Calculated properties

CaMg2Cu2 in I4/mmm, point defect Cu_i[0], 25-atom supercell, elemental reference states
functional: r2SCAN+D3(BJ)
E_form: 1.11 eV

Mg3Au2Ag2 in C2/m, Zn substituting for Mg (next to 2 Ag, 6 Au and 6 Mg), 1 in 12
functional: r²SCAN
density of states within about 0.4 eV of the Fermi energy: 0.256 states/eV per atom

W2RuSe4 in P-1, (010) surface, 13.2 Å film
functional: GGA-PBEsol
E_vac − E_CBM: 4.32 eV

HfPt2S3Se3, sheet
functional: HSE12s
remark: doubtful
E_vac − E_CBM: 4.61 eV

Mn3ReAu4Ga8 in Fmm2
functional: GGA-PBEsol
density: 11.42 g/cm^3
average nearest-neighbor distance: 2.559 Å
lattice parameter a: 5.640 Å
unit cell dimension b: 12.98 Å
cell length c: 13.48 Å
mean separation ⟨d⟩ between manganese and its 12 closest neighbors: 2.707 Å

ordered Cd0.8Zn0.2S0.8Se0.2 in Cm, point defect V_Cd[0] (site 3 of 4), 30-atom supercell, elemental reference states
functional: HSE
remark: doubtful: it includes the strain energy of another functional's geometry
E_form: 5.20 eV

TiTa2Mo6 in P-31m, (11-20) surface, 7.7 Å film
functional: HSE12s
calculated Eg: 0.00 eV

ordered Cu2SiSe2.5S0.5 in Cm
functional: HSE
formation enthalpy: -0.44 eV atom⁻¹

ZrNbSe2Te2 in P2/m, point defect Bi_Te, 1-in-8 replacement
functional: r2SCAN+D3(BJ)+SOC
density of states within about 0.4 eV of the Fermi energy: 0.536 states/eV per atom

ordered Ga0.25In0.75Sb0.5P0.25As0.25 in Pm
functional: r²SCAN
ΔE_mix vs. Pm GaIn3P3As and Pm GaIn3Sb3As: 28.26 meV/atom

ZrNbMn4 in P-3m1
functional: HSE
remark: doubtful: the cells may be in different spin or electronic states, so their differences needn't come from the stated change
density of states within about 0.4 eV of the Fermi energy: 0.589 states/eV per atom

AuAlS2 in P42/m, (101) surface, 4.2 Å film
functional: r²SCAN
calculated smallest direct gap: 2.090 eV

RbYIn2Cl6 in R3, point defect V_Cl[0] (site 2 of 2), 30-atom supercell
functional: r²SCAN
total spin moment per cell: 1 Bohr magnetons
largest local spin magnetic moment μ_spin: 0.212 Bohr magnetons

Sc3Hf2NbN6 in C2/m
functional: SevenNet-l3i5 (machine-learned potential)
softest optical mode frequency at q = 0 (negative if unstable): 122.5 cm⁻¹

PtTe(101) slab in P42/mmc, t_film = 6.8 Å
functional: HSE
density of states within about 0.2 eV of the Fermi energy: 0.487 states/eV per atom

CaY8(110) slab in I4/mmm, t_film = 22.6 Å
functional: DFT-LDA
remark: doubtful: it includes the strain energy of another functional's geometry
E_surf: 1.22 J/m2

As2Se3, sheet
functional: HISS
calculated widest band gap in the vicinity of the Fermi level: 1.381 eV
calculated highest occupied to lowest unoccupied eigenvalue gap: 1.381 eV

Pd3InSn2 in Cmcm, (100) surface, 12.2 Å film
functional: HSE
density of states within about 0.2 eV of the Fermi energy: 0.394 states/eV per atom

V2IrC in R3m
functional: EV93
calculated Eg: 0.00 eV

Ga4Al2P3As3 in Pm, Sn substituting for Al (next to 2 As and 2 P), 1 in 4
functional: DFT-LDA
remark: doubtful: it includes the strain energy of another functional's geometry
ΔE_sub: 1.83 eV

Ca3Ni7Si2 in R-3m
functional: GGA-PBEsol
B0: 112 GPa

Co2AgAl in P-6m2, point defect Mg_Ag, 1-in-9 replacement
functional: GGA-PBEsol
ΔE_sub: -1.00 eV

Y5InSe4 in I4/m, point defect In_Y[0] (next to 2 In and 4 Se), 30-atom supercell
functional: r2SCAN+SOC
density of states within about 0.4 eV of the Fermi energy: 0.345 states/eV per atom

stannite-type Cu2HgSiTe4, point defect Ag_Si, 1-in-5 replacement
functional: r2SCAN+SOC
ΔE_sub: 0.65 eV